Calculated properties

Calculations on Ir3TeBr7 (P3m1) with r²SCAN+rVV10 yield a formation energy from the elements of -0.35 eV atom⁻¹.
With r²SCAN+D4, we obtain for Pt5C2O2Cl10 (P1) a formation energy from the elements of -0.58 eV atom⁻¹.
Calculations on Be4AlBN2 (R-3m) with GGA-PBE yield a formation energy from the elements of -0.41 eV atom⁻¹.
Calculations on Ta4Co4Si7 (I4/mmm) with r²SCAN yield a formation energy from the elements of -0.58 eV atom⁻¹.
Calculations on Rb2FeAuF6 (Fm-3m) with r²SCAN+U yield a formation energy from the elements of -2.37 eV atom⁻¹.
With r²SCAN, we obtain for EuY2Pt2 (R-3) a formation energy from the elements of -1.05 eV atom⁻¹.
Calculations on La2NiAlO6 (P21/c) with r²SCAN+U yield a formation energy from the elements of -3.08 eV atom⁻¹.
Calculations on LuSc(BO3)2 (P-31c) with GGA-PBE yield a formation energy from the elements of -3.02 eV atom⁻¹.